DFT results

Ni3SnN (Pm-3m) by r²SCAN -> volume 11.6 Å³ per atom
K₂NiSb₂ (Cmcm) by HSE -> computed smallest direct gap 1.22 eV